Calculated properties

| Compound | Space group | System | Functional | Remark | Defect pairing energy (negative when pairing is favourable) [eV] |
|---|---|---|---|---|---|
| ZrAl8B18 | R-3m | far configuration | HSE12+SOC | doubtful: it includes the strain energy of another functional's geometry | -0.072 |